First-principles data

Calculations on NaBiSn2O6 (R3) with HSE03+SOC yield a calculated smallest direct gap of 3.882 eV, a hole mass (harmonic mean over directions) of 1.684 m_e, a shear modulus (Hill average) of 69.59 GPa, a Young's modulus (Hill average) of 177.2 GPa, an elastic constant C11 of 242.1 GPa and an elastic constant C12 of 109.1 GPa. Calculations on HgAl₄Sb₄S (R3m) with DFT (r2SCAN) yield an energy of formation of -0.3 eV/atom. With DFT (LDA), we obtain for HfGaAs (P4/nmm) an energy of formation of -0.7 eV/atom. With HISS, we obtain for Pt2Mo-type MoNi₂ (Immm) a calculated band gap of 0.0 eV.